Computed values

Formula, Space group, System, Method, Remark, Result
cubic Sc₂RuNi, "Fm3̄m, #225", -, rev-vdW-DF2, doubtful: it includes the strain energy of another functional's geometry, E_f -0.58 eV per atom
tetragonal Cs₂CuAuCl₆, "I4/mmm, #139", "F on the Cl site (next to 1 Au), 1 of 18 replaced", r2SCANh, -, calculated widest gap in the density of states around E_F 2.350 eV; calculated E_LUMO − E_HOMO 0.734 eV
orthorhombic HfFe₅B₂, "Immm, #71", -, PBEsol+DMFT, -, largest lasting magnetic moment of any d shell in the paramagnetic regime 1.215 μB; largest instantaneous d-shell magnetic moment 2.048 μB
trigonal CsGeSbBr₆, "P312, #149", -, r2SCAN meta-GGA, -, elastic stiffness coefficient c33 12.10 GPa; elastic stiffness coefficient c44 4.94 GPa; VRH Poisson's ratio 0.358; longitudinal acoustic velocity (polycrystalline average) 2.177 km/s; polycrystalline transverse sound velocity 1.023 km/s; Debye temperature from elastic constants 99.00 K
triclinic LaO₂(0 1 0) surface, "P1̄, #2", slab thickness = 12.7 Å, DFT (PBEsol), -, calculated band gap E_g 0.00 eV
Pd5Au, C2/m, "neutral C interstitial, 36-atom cell, Au-rich", r2SCAN meta-GGA, -, defect formation energy 0.74 eV
orthorhombic Sc₃Rh, "Pnma, #62", -, DFT (PBEsol), -, volume 20.6 A^3/atom
hexagonal Ru₂CoNi, "P6̄m2, #187", -, PBEsol+DMFT, -, largest lasting magnetic moment of any d shell in the paramagnetic regime 0.479 μB; largest instantaneous d-shell magnetic moment 1.604 μB
cubic AmP(1 1 0) surface, "Fm3̄m, #225", slab thickness = 8.0 Å, DFT (PBEsol), -, surface energy per unit area 1.41 J m⁻²
monoclinic Ti₃In₂Se₆(0 1 0) surface, "C2/m, #12", slab thickness = 10.6 Å, MACE-MPA-0 (machine-learned potential), -, surface energy per unit area 0.44 J m⁻²
rhombohedral BaCaIrGa(112̄0) surface, "R3m, #160", slab thickness = 4.3 Å, HSE06 hybrid DFT, -, electronic DOS in a window of about ±0.2 eV centered on the Fermi energy 0.574 states/eV per atom
tetragonal Pt₂Ni(0 0 1) surface, "I4₁/amd, #141", slab thickness = 22.8 Å, MS-B86bl, -, electronic DOS in a window of about ±0.2 eV centered on the Fermi energy 1.578 states/eV per atom; near-E_F spin polarization -14.11 %; maximum spin magnetic moment on a single atom 0.994 μB
Na3AlAs2, Ibam, "neutral Al vacancy, 48-atom cell, from the pure elements", HSE06 hybrid DFT, -, defect formation energy 3.98 eV
cubic NbNiCuAl, "F4̄3m, #216", -, r2SCAN meta-GGA, -, cell parameter a 6.004 Å
monoclinic Ca₂FePbO₆, "P2₁/c, #14", -, PBEsol+DMFT, not the ground state, largest lasting magnetic moment of any d shell in the paramagnetic regime 3.816 μB; largest instantaneous d-shell magnetic moment 3.941 μB
triclinic ordered La₃SnTe₁.₅S₀.₅, "P1̄, #2", "neutral H in an interstitial position, supercell size: 36 atoms", HSE06 hybrid DFT, -, electronic DOS in a window of about ±0.4 eV centered on the Fermi energy 0.302 states/eV per atom
Zr₂Ni₂Sb, -, "(100) thin film, ~10 Å thick, indexed on the ordered crystal's axes", HSE06 hybrid DFT, -, calculated band gap E_g 0.00 eV
triclinic W₃CrB₄, "P1, #1", "Se on the B site (site 4 of 4), 1 of 16 replaced", DFT (PBEsol), -, electronic DOS in a window of about ±0.4 eV centered on the Fermi energy 0.451 states/eV per atom
triclinic Ti₃Rh₃Pt₃CuPd₂, "P1̄, #2", -, PET-OMat-S (machine-learned potential), -, polycrystalline transverse sound velocity 2.894 km/s; Debye temperature from elastic constants 392.9 K
Cu3SbTe4, Fmm2, -, DFT (PBEsol), "doubtful: the k-mesh, or the interpolation on it, may be too coarse", cell parameter a 8.499 Å; cell parameter along the b axis 8.528 Å
orthorhombic Pb₂SnSSe₂(1 0 0) surface, "Imm2, #44", slab thickness = 4.2 Å, HSE06 hybrid DFT, -, conduction band minimum below the vacuum level 3.08 eV
hexagonal ordered V₂In₀.₅Ga₀.₅C(112̄0) surface, "P6̄m2, #187", slab thickness = 7.4 Å, DFT (PBEsol), -, electronic DOS in a window of about ±0.2 eV centered on the Fermi energy 0.828 states/eV per atom
monoclinic Fr₂Tl₃I₅, "C2/m, #12", -, HSE06 hybrid DFT, -, cell parameter a 18.71 Å; cell parameter along the b axis 5.215 Å; c-axis lattice parameter 13.36 Å; density 5.332 g/cm^3; mean nearest-neighbour (NN) spacing 3.573 Å; angle β between the conventional lattice vectors a and c 126.0 deg
hcp Co, -, "substitutional Sn, 1 of 36 replaced", DFT (PBEsol), -, ΔE_sub 0.49 eV